Zn12Al17 [I-43m, #217] by r2SCAN → Im ε_inter at ħω = 0.5 eV 347, Im ε_inter at ħω = 0.75 eV 221, Im ε_inter at ħω = 1 eV 127, Im ε_inter at ħω = 1.25 eV 78, Im ε_inter at ħω = 1.5 eV 48, Im ε_inter at ħω = 2 eV 25
Sr2Ag4InSn3 [P-4m2, #115] by r2SCAN → Im ε_inter at ħω = 3 eV 10, Im ε_inter at ħω = 5 eV 4.8